Within DFT (PBEsol), trigonal In4PAsSb2 (space group P3m1, No. 156) is found to have a formation energy from the elements of -0.09 eV/atom.

In the lab, ZrO2 (phase not stated) shows a formation enthalpy of -1095 kJ/mol (298 K). Within MACE-MPA-0 (machine-learned potential), ZrO2 (space group P42/nmc) is found to have a formation energy from the elements of -3.49 eV/atom.

Within DFT (PBE), trigonal PtSi5C5Sn (space group P3m1, No. 156) (remark: doubtful: it includes the strain energy of another functional's geometry) is found to have a formation energy from the elements of 0.06 eV/atom.

B33 ZrCu was studied in RPBE (remark: doubtful: it includes the strain energy of another functional's geometry), where its formation energy from the elements equals -0.14 eV/atom.

monoclinic Zn3CuO4 (space group Cm, No. 8) was studied in DFT (PBEsol), where its formation energy from the elements equals -1.19 eV/atom.

Within DFT (PBE), an isolated sheet of GaAlIn4Te6 (remark: doubtful: it includes the strain energy of another functional's geometry) is found to have a formation energy from the elements of -0.34 eV/atom.

Within PBE+U, orthorhombic MnKAsO4 (space group Pna2_1, No. 33) is found to have a formation energy from the elements of -2.04 eV/atom.

Ga5InN6 (space group R3) was studied in DFT (PBEsol), where its formation energy from the elements equals -0.47 eV/atom.